niobium (110) surface, bare before adsorption, with 13.0 × 10¹⁴ F atoms/cm² adsorbed, cell area 0.92 nm²; r²SCAN+rVV10 (remark: from a provisional projection); mean ICOHP for F-Nb pairs where the added F binds to 3 Nb: -2.17 eV; ICOBI_avg (F–Nb) for added F with 3 F–Nb bonds: 0.23